1. InGaZnO4 (amorphous, low density, 5.53 g/cm³), Zn atom (neighbours O at 1.87, 1.94, 1.95 and 2.06 Å; nearest metal Ga at 2.87 Å; 3.35 Å from the defect) at interstitial H (charge 0; as H on metal; nearest metals Zn at 1.8 Å, Zn at 1.8 Å, Zn at 2.5 Å, Zn at 2.6 Å and Ga at 2.8 Å): r2SCAN meta-GGA (remark: a learned potential made the glass; the structure isn't a minimum in HSE06; the isotropic part lacks core polarization; this form is never the stable one in HSE06) a_iso(⁶⁷Zn) -6.3 MHz, ⁶⁷Zn hyperfine coupling A_xx (smallest-magnitude principal value) -3.9 MHz, principal ⁶⁷Zn hyperfine coupling constant of intermediate magnitude -7.0 MHz, principal ⁶⁷Zn hyperfine coupling constant of largest magnitude -8.0 MHz
2. amorphous Ga-Zn oxide (Ga:Zn = 1:2), Zn atom (neighbours O at 1.94, 1.95, 1.98 and 2.17 Å; nearest metal Ga at 3.01 Å; 5.29 Å from the defect) at an O vacancy holding one H (charge 0; as H on metal; the missing O was bonded to 2 Ga and 1 Zn; nearest metals Zn at 1.9 Å, Ga at 2.0 Å, Ga at 2.0 Å, Zn at 2.5 Å and Ga at 3.3 Å): r2SCAN meta-GGA (remark: not checked against measurements; a learned potential made the glass; it may ionize in a larger cell; the isotropic part lacks core polarization; this form is never the stable one in HSE06) a_iso(⁶⁷Zn) 33.1 MHz, ⁶⁷Zn hyperfine coupling A_xx (smallest-magnitude principal value) 31.9 MHz, principal ⁶⁷Zn hyperfine coupling constant of intermediate magnitude 32.8 MHz, principal ⁶⁷Zn hyperfine coupling constant of largest magnitude 34.6 MHz